DFT results

Formula; Symmetry; System; Method; Remark; Result
layered perovskite Sr2RuO4; -; nitrogen-on-oxygen substitution (next to 1 Ru), 1 out of 20; DFT-HSE06; -; substitution energy 3.37 eV
Y5PdIn4; P4/mmm; (110) face, film 5.0 angstroms in thickness; DFT (LDA); -; theoretical band gap 0.00 eV
Ti6CuTe2; P-62m; (10-10) face, film 18.3 angstroms in thickness; DFT-r2SCAN; -; "average nearest-neighbor distance 2.640 angstrom; distance between the top and bottom atomic planes of the slab 16.68 angstrom; shortest interatomic distance 2.438 angstrom"
IrSn2; Fm-3m; beryllium-on-tin substitution, Be doping level: 12.5%; DFT-HSE06; -; average DOS within approximately ±0.4 eV of the Fermi level 0.391 states/eV per atom
Ga5Al3Sb8; Amm2; neutral vacancy on the gallium sublattice (site 2 of 3), relative to the pure elements, supercell of 32 atoms; r2SCAN+D4; doubtful; energy of formation 2.61 eV
PdNi2Sn4; R-3m; -; DFT-PBEsol; -; ΔHf -0.35 eV atom⁻¹
VRh3; P6_3/mmc; -; r2SCAN+rVV10; -; ΔHf -0.43 eV atom⁻¹
SrCuInSe3; P21/m; (010) surface, 6.1 Å film; DFT-r2SCAN; -; surface energy 0.59 J/m²
TaTi15Ru12Cu4; Fmmm; -; DFT-r2SCAN; -; average DOS within approximately ±0.4 eV of the Fermi level 0.546 states/eV per atom
GaAlN2; Pna2_1; (010) face, film 15.7 angstroms in thickness; revTPSS; -; CBM depth below vacuum 3.21 eV
ZnTiN2; Pna21; (010) surface, 16.2 Å film; r2SCAN+rVV10; -; surface energy 2.02 J/m²
Cu7GaAl4; P-1; -; PET-OMat-S (machine-learned potential); -; ΔHf -0.17 eV atom⁻¹